First-principles data

Compound, Space group, Method, Cell volume per atom [Å³/atom]
barium platinum telluride (Ba6PtTe8), Fm-3m, r2SCAN+rVV10, 43.6
Ti-Nb-Al compound TiNbAl6, Cmmm, r2SCAN meta-GGA, 15.7